bare TiN(100), reaction Mo(CO)6 → Mo(CO)5* + CO* at a full inhibitor layer of pivalic acid (bound by tBuCOOH → C5H9O2* + ½ H2; 3.9 per nm²), less one molecule per cell,, 1.78 nm² cell, gas at 10 Pa by transition-state theory on rev-vdW-DF2//r²SCAN+rVV10 (remark: not checked against measurements; its electronic state is in doubt; with estimated vibrations) -> log10 of the net rate per site in s⁻¹, ignoring competing reactions (150 °C) -34.8, log10 of the net rate per site in s⁻¹, ignoring competing reactions (250 °C) -28.5, log10 of the net rate per site in s⁻¹, ignoring competing reactions (350 °C) -24.2